{"formula": "B3 BeTe", "case": "Pt-for-Be substitution (Pt_Be), 1/16 substitution", "xc": "PBEsol", "remark": "doubtful: the moment doesn't fit the electron count, so bands are partly filled on this k-mesh", "total spin moment per cell [Bohr magnetons]": 0.889, "largest local magnetic moment (spin contribution) [Bohr magnetons]": 0.276}